First-principles data

Compound & Case & Theory & Remark & Minimum E_seg with respect to an equivalent bulk RuAl site (negative if bound) [eV] \\
\hline
Mo substituting for Al at the Σ3 (112)[1-10] symmetric tilt grain boundary in CsCl-type RuAl & 1.15 solute atoms per nm² & r2SCAN meta-GGA & not checked against measurements & -0.44 \\